triclinic ordered In0.5Ga0.25Al0.25Sb0.25As0.75 (space group P1)
functional: LDA
remark: doubtful: it includes the strain energy of another functional's geometry
energy of mixing from In2GaAlAs4 and In2GaAlSb4 in the I-4 structure: 13.18 meV/atom